First-principles data

[r2SCAN+rVV10] dirubidium chromium tetrachloride (space group I4/mmm, No. 139): computed direct band gap = 2.64 eV
[HSE06] CuAu-ordered AlAs2In (space group P-4m2, No. 115): computed direct band gap = 1.46 eV
[r2SCAN] Be2CNSc (space group P3m1, No. 156): mass density = 3.41 g/cm³, cohesive energy per atom = 5.76 eV/atom
[r2SCAN+rVV10] hauerite (MnS2) (space group Pa-3): formation energy from the elements = -0.7 eV/atom; vs measured: formation enthalpy -223.8 kJ/mol (hauserite, 298.15 K)
[r2SCAN] silver(II) sulphate (space group C2/c, No. 15): highest magnetic moment on any atom = 0.43 μ_B, μ_0M_s = 0.00 T, lowest energy among non-FM spin configurations, referenced to FM = -45 meV per magnetic atom
[r2SCAN+rVV10] AsISe (space group P3m1, No. 156) (remark: without LO-TO splitting): ω_max(Γ) = 238 cm⁻¹
[PBEsol+DMFT at 600 K, paramagnetic] calcium lanthanum cobalt oxide CaLa3Co4O12 (space group Im-3, No. 204), double counting: following, kelvin: 600: DMFT-calculated electronic gap of the paramagnet = 0.0 eV, largest long-time local moment (z component, paramagnetic DMFT) = 3.3 μ_B, largest unscreened (instantaneous) local moment along one axis within DMFT = 3.42 μ_B
[GLLB-SC] Pd2PtS6 (space group P21/c): band gap calculated with the GLLB-SC functional = 1.01 eV
[PBE0] CaPbF4 (space group I41/amd): computed electronic band gap = 6.8 eV
[r2SCAN] strontium cobalt iron oxide Sr3CoFeO7 (space group I4mm, No. 107): average volume per atom = 12 Å3/atom
[r2SCAN] Cs5Pt4Tl intermetallic (space group P-42m, No. 111): net magnetic moment μ = 0.0 μB/atom
[r2SCAN] Sr2Sb2O2Se3 (space group C2/c), no spin: mass density = 5.06 g/cm³, cohesive energy per atom = 4.12 eV/atom
[r2SCAN+rVV10] Rb2AgFeCl6 (space group I4/m): average volume per atom = 25 Å3/atom
[r2SCAN] titanium vanadium aluminum telluride Ti4VAlTe2 (space group I4/mcm, No. 140): formation energy from the elements = -0.5 eV/atom
[r2SCAN] cerium nickel boride CeNi2B2 (space group I4/mmm, No. 139): average volume per atom = 13 Å3/atom
[r2SCAN+U] beryllium manganese aluminum oxide BeMnAl2O6 (space group P-1, No. 2): K0 = 224 GPa